gaseous GaCl3(CO)⁺, doublet, cation of: carbonyltrichlorogallium
functional: ωB97X-D3(BJ)
largest Cl-Ga-Cl angle: 133 degrees